Calculated properties

At the mBEEF level, hafnium at the tin position in cubic BaSnO3 [No. 221] (1 out of 8) (remark: doubtful: it includes the strain energy of another functional's geometry) shows a substitutional energy of -6.36 eV.

According to optB88-vdW, nitrogen at the selenium position (site 2 of 2) in ordered MoS0.25Se0.5Te1.25 [No. 8] (1 out of 4) (remark: doubtful: it includes the strain energy of another functional's geometry) has a substitutional energy of 1.10 eV.

According to DFT (PBEsol), cobalt at the platinum position in Pt3In2 [No. 194] (1 out of 24) has a substitutional energy of 1.30 eV.

At the r2SCAN meta-GGA level, strontium at the barium position in LiBa4Sb3O12 [No. 229] (1 out of 8) shows a substitutional energy of 0.10 eV.

According to r2SCAN+D3(BJ), vanadium at the titanium position in Cs2TiF6 [No. 225] (1 out of 4) (remark: doubtful: the run may have ended in a false, metastable or unconverged electronic or spin state) has a substitutional energy of 3.05 eV.

According to r2SCAN+D3(BJ)-ATM, selenium at the sulfur position (site 3 of 3) in Zn6S5Te [No. 146] (1 out of 20) (remark: doubtful: it includes the strain energy of another functional's geometry) has a substitutional energy of 0.44 eV.

According to r2SCAN meta-GGA, indium at the tantalum position in TaRe3S4Te4 [No. 160] (1 out of 4) has a substitutional energy of 2.21 eV.

At the HSE06 hybrid DFT level, P substituting for Se in W2SSeTe2 [P3m1] (1 in 4) (remark: doubtful: it includes the strain energy of another functional's geometry) shows a substitutional energy of 1.32 eV.

According to MS-PBEl, silver at the rhodium position in Ir5Rh [No. 38] (1 out of 6) (remark: doubtful: it includes the strain energy of another functional's geometry) has a substitutional energy of 1.48 eV.

According to r2SCAN+SOC, Tc substituting for Ru in RuAl2 [Fddd] (1 in 8) has a substitutional energy of 0.98 eV.

According to r2SCAN meta-GGA, Y substituting for Sc (site 1 of 2) in Sc3InO6 [R-3] (1 in 12) has a substitutional energy of 0.27 eV.

At the DFT (PBEsol) level, silicon at the germanium position (site 1 of 3) in La2Ni3AlGe4 [No. 21] (1 out of 12) shows a substitutional energy of -0.26 eV.

According to r2SCAN meta-GGA, titanium at the indium position in In6GaN7 [No. 148] (1 out of 12) has a substitutional energy of -2.55 eV.

According to r2SCAN meta-GGA, chlorine at the tellurium position in Hg3Se2Te [No. 9] (1 out of 6) has a substitutional energy of -0.37 eV.

According to r2SCAN meta-GGA, Tl substituting for In in MgIn2Bi [P4/mmm] (1 in 16) (remark: doubtful) has a substitutional energy of 0.01 eV.

At the DFT-LDA level, titanium at the scandium position in ScHf2Pt2 [No. 127] (1 out of 6) (remark: doubtful: it includes the strain energy of another functional's geometry) shows a substitutional energy of 0.55 eV.

At the MS1 level, silver at the tungsten position in WO3 [No. 221] (1 out of 8) shows a substitutional energy of 12.53 eV.

At the SevenNet-l3i5 (machine-learned potential) level, fluorine at the oxygen position (site 4 of 4) in ordered Sr0.5Ca0.5SnO3 [No. 31] (1 out of 24) shows a substitutional energy of -0.96 eV.

According to r2SCAN+D4, Br substituting for O (site 3 of 4) in Ba2LaCu3O7 [P4mm] (1 in 28) (remark: doubtful) has a substitutional energy of 2.92 eV.

At the r2SCAN meta-GGA level, titanium at the zirconium position in LaZrTe3 [No. 12] (1 out of 6) shows a substitutional energy of 0.24 eV.

According to r2SCAN+D3(BJ)-ATM, tin at the arsenic position (site 2 of 2) in In3N2As [No. 156] (1 out of 6) (remark: doubtful: it includes the strain energy of another functional's geometry) has a substitutional energy of 1.35 eV.

According to DFT (PBEsol), magnesium at the indium position in ScZr9In2 [No. 123] (1 out of 8) has a substitutional energy of 1.17 eV.

At the DFT (PBEsol) level, Au substituting for Ni in MnFePtNi [Imm2] (1 in 8) shows a substitutional energy of 0.77 eV.

At the DFT (PBEsol) level, tantalum at the calcium position in CaPd2Ga3 [No. 191] (1 out of 6) shows a substitutional energy of 2.18 eV.